MACE-MPA-0 (machine-learned potential) predicts that Mo₅B₆ (space group Cmmm, No. 65) ((001) in-plane biaxial strain of +3%, no out-of-plane cell relaxation) has a strain energy of 42.98 meV per atom and an average in-plane normal stress (+ tensile, − compressive) of 21.12 GPa.
HSE06@PBE gives GeHf₅N₈ (space group F4̄3m, No. 216) a computed smallest direct gap of 1.872 eV.
SevenNet-l3i5+D3(BJ) (machine-learned potential) gives SnGeSi2O8 (space group Imm2) an atomic volume of 9.4 Å³/atom.
WC gives MnSnBi (space group Fmmm, No. 69) (under biaxial strain of -2.25% in the (010) plane) a magnetic moment per atom of 0.98 μ_B/atom.
DFT-PBEsol predicts that YScAl₂N₄ (space group Pmm2, No. 25) ((100) in-plane biaxial strain of -2.25%, no out-of-plane cell relaxation) has a hole effective mass mh* harmonically averaged over directions of 0.465 m0.
DFT-PBE predicts that Fe7Ni (space group Im-3m) (+1.6% biaxial strain in the (111) plane) has a density of states within about 0.2 eV of the Fermi energy of 0.886 states/eV per atom, a spin polarization near EF of -28.84 %, a largest local spin magnetic moment μ_spin of 2.660 Bohr magnetons, a strain energy of 5.206 meV per atom and an average in-plane normal stress (+ tensile, − compressive) of 4.918 GPa.
GLLB-SC predicts that antifluorite Be₂C (ε = +3% along [110], all other strain components zero) has a computed Eg of 1.68 eV.
DFT-PBE gives K3GaSe3 (space group P21/c) (-4.5% biaxial strain in the (010) plane, other dimensions held) (remark: doubtful) a hole effective mass mh* harmonically averaged over directions of 2.595 m0.